Simulation summary

zinc-blende MgSe in F-43m / HSE06 hybrid DFT / calculated energy band gap 3.66 eV [measured: band gap = 4.05 eV (zinc blende, 300 K)]
Hg2GeSiAs4 in I-4, +1% uniaxial strain along [001] / revTPSS / calculated energy band gap 0.00 eV